Task: estimate the RPBE on r2SCAN geometries result for Re on Ta's site at the top of the slip by 1/2[1-11] on (110) in Ta [Im-3m] (remark: not checked against measurements).
Answer: segregation energy (on the site nearest the fault plane, negative if bound) 0.308 eV and segregation energy (on the lowest site near the fault, negative if bound) 0.005 eV

Q: What does RPBE on r2SCAN geometries give for Re replacing Ru at the coherent twin interface with (111) twin plane in Ru [Fm-3m, #225] (remark: not checked against measurements)?
A: The segregation energy (on the site nearest the fault plane, negative if bound) is -0.085 eV.

Task: estimate the PBEsol on r2SCAN geometries result for Sc_Si at the (110) APB in SiC [F-43m, #216] (translated along the interface relative to the ideal geometry, total charge -1) (remark: not checked against measurements; the reference site may not be converged).
Answer: segregation energy (on the site nearest the fault plane, negative if bound) 0.550 eV and segregation energy (on the lowest site near the fault, negative if bound) -0.510 eV

Task: estimate the PBEsol on r2SCAN geometries result for Ag on Zn's site at the prismatic stacking fault on (11-20) in ZnO [P63mc] (with a shift of 1/2[1-101], charge -1) (remark: not checked against measurements).
Answer: segregation energy (on the site nearest the fault plane, negative if bound) -0.323 eV

Q: What does PBEsol on rescaled r2SCAN geometries (VASP) give for C_Sb at the (110) APB in gallium antimonide (GaSb) [F-43m, #216] (q = -1) (remark: not checked against measurements)?
A: The segregation energy (on the site nearest the fault plane, negative if bound) is 0.173 eV and the segregation energy (on the lowest site near the fault, negative if bound) is -0.012 eV.

Q: What does PBEsol on r2SCAN geometries give for Ca substituting for Zr at the I2 intrinsic stacking fault on (0001) in Zr [P63/mmc, #194] (remark: not checked against measurements; the reference site may not be converged)?
A: The segregation energy (on the site nearest the fault plane, negative if bound) is 0.073 eV and the segregation energy (on the lowest site near the fault, negative if bound) is 0.010 eV.

Q: What does HSE06 on r2SCAN geometries (VASP) give for substitutional Ge on the As site at the (111) intrinsic stacking fault in gallium arsenide (GaAs) [F-43m, #216] (q = -1) (remark: not checked against measurements; uncertain by about 0.005 eV from the potential step across the fault)?
A: The segregation energy (on the site nearest the fault plane, negative if bound, from the side of the polar fault on which the guest's energy is lower) is 0.016 eV and the segregation energy (on the lowest site near the fault, negative if bound, from the side of the polar fault on which the guest's energy is lower) is 0.006 eV.

Task: estimate the RPBE on rescaled rev-vdW-DF2 geometries result for one indium atom incorporated on the cobalt sublattice of CoSi2 at 0.7 Å below the silicon-terminated (111) face (In moves off-site on relaxation) (remark: the same calculation in rev-vdW-DF2 missed its lab check on pure metals; the thin clean slab is slightly more stable with its upper planes slid; reference state: metastable, as a structure with a displaced host atom lies lower).
Answer: segregation energy (from the like site 3.8 Å deep, negative if this site is favored) -2.70 eV